First-principles data

When one triplet O2 molecule in amorphous phase of ZrSiO4 (at one cell's bottleneck, in a ring of 5 Zr, 4 Si and 9 O atoms, centred 2.01 Å from the nearest atom of the undisturbed glass, closest contact O to O 2.44 Å) is calculated with r²SCAN on r²SCAN+rVV10 geometries (remark: not checked against measurements; a learned potential made the glass; bonds of the glass change; the search can miss sites where the gas takes an electron or reacts), the barrier to permeation (highest point of the easiest path through the glass, relative to the free gas) is 1.31 eV and the barrier to diffusion (highest point of the easiest path through the glass, relative to the lowest site) is 0.99 eV.